{"compound": "SbAlPAs", "space_group": "Pmm2", "method": "DFT (r2SCAN)", "calculated density [g/cm^3]": 4.123, "average nearest-neighbour interatomic distance [angstrom]": 2.526, "cell parameter a [angstrom]": 3.939, "b [angstrom]": 3.959, "unit cell dimension c [angstrom]": 13.15, "average distance from the Sb site to its 4 nearest neighbors [angstrom]": 2.729}
{"compound": "ZnPd2Ag", "space_group": "Fm-3m", "method": "DFT (r2SCAN)", "calculated density [g/cm^3]": 10.65, "average nearest-neighbour interatomic distance [angstrom]": 2.694, "cell parameter a [angstrom]": 6.221, "average distance from the Zn site to its 8 nearest neighbors [angstrom]": 2.694}
{"compound": "PtCo3Al4", "space_group": "P4/mmm", "method": "DFT (r2SCAN)", "calculated density [g/cm^3]": 8.276, "average nearest-neighbour interatomic distance [angstrom]": 2.479, "cell parameter a [angstrom]": 2.802, "unit cell dimension c [angstrom]": 12.27, "average distance from the Pt site to its 14 nearest neighbors [angstrom]": 2.797}
{"compound": "Ti8Ir3Ag", "space_group": "P4/mmm", "method": "DFT (r2SCAN)", "calculated density [g/cm^3]": 9.368, "average nearest-neighbour interatomic distance [angstrom]": 2.715, "cell parameter a [angstrom]": 3.043, "unit cell dimension c [angstrom]": 20.44, "average distance from the Ir site to its 8 nearest neighbors [angstrom]": 2.679}
{"compound": "Au2InSn", "space_group": "R-3m", "method": "DFT (PBEsol)", "calculated density [g/cm^3]": 11.73, "average nearest-neighbour interatomic distance [angstrom]": 2.821, "cell parameter a [angstrom]": 4.166, "unit cell dimension c [angstrom]": 17.73, "shortest Au–X distance (X any atom) [angstrom]": 2.819}
{"compound": "Mo2W5", "space_group": "R-3m", "method": "DFT (r2SCAN)", "calculated density [g/cm^3]": 16.64, "average nearest-neighbour interatomic distance [angstrom]": 2.740, "cell parameter a [angstrom]": 4.473, "unit cell dimension c [angstrom]": 19.20, "average distance from the Mo site to its 8 nearest neighbors [angstrom]": 2.740}
{"compound": "YInN2", "space_group": "C2/m", "method": "DFT (r2SCAN)", "calculated density [g/cm^3]": 7.023, "average nearest-neighbour interatomic distance [angstrom]": 2.333, "cell parameter a [angstrom]": 5.774, "b [angstrom]": 10.28, "unit cell dimension c [angstrom]": 5.826, "conventional unit cell angle β [°]": 108.1}
{"compound": "BaMgMnO4", "space_group": "I4mm", "method": "DFT (r2SCAN)", "calculated density [g/cm^3]": 4.945, "average nearest-neighbour interatomic distance [angstrom]": 2.010, "cell parameter a [angstrom]": 3.750, "unit cell dimension c [angstrom]": 13.40, "average distance from the Mg site to its 9 nearest neighbors [angstrom]": 2.498}
{"compound": "Ta2NbSe4", "space_group": "Pm", "method": "DFT (r2SCAN)", "calculated density [g/cm^3]": 8.360, "average nearest-neighbour interatomic distance [angstrom]": 2.605, "cell parameter a [angstrom]": 10.12, "b [angstrom]": 3.449, "unit cell dimension c [angstrom]": 10.13, "conventional unit cell angle β [°]": 119.9}
{"compound": "AuZn3", "space_group": "Pmm2", "method": "DFT (PBEsol)", "calculated density [g/cm^3]": 11.08, "average nearest-neighbour interatomic distance [angstrom]": 2.685, "cell parameter a [angstrom]": 2.864, "b [angstrom]": 4.330, "unit cell dimension c [angstrom]": 4.750, "average distance from the Zn site to its 12 nearest neighbors [angstrom]": 2.751}
{"compound": "Cr2Co2C", "space_group": "R-3m", "method": "DFT (r2SCAN)", "calculated density [g/cm^3]": 7.367, "average nearest-neighbour interatomic distance [angstrom]": 2.155, "cell parameter a [angstrom]": 2.713, "unit cell dimension c [angstrom]": 24.80, "average distance from the Co site to its 12 nearest neighbors [angstrom]": 2.617}
{"compound": "HfNbSi2C4", "space_group": "P3m1", "method": "DFT (r2SCAN)", "calculated density [g/cm^3]": 6.153, "average nearest-neighbour interatomic distance [angstrom]": 1.968, "cell parameter a [angstrom]": 3.272, "unit cell dimension c [angstrom]": 10.93, "average distance from the Nb site to its 4 nearest neighbors [angstrom]": 2.062}